Simulation summary

orthorhombic Zn₂Mg₃Sc₂ (Cmmm); DFT (r2SCAN); resistivity times mean free path along worst axis 44.0 ×10⁻¹⁶ Ω m²
CaAg8Te6 (R-3); r2SCAN+rVV10; resistivity times mean free path along worst axis 32.6 ×10⁻¹⁶ Ω m²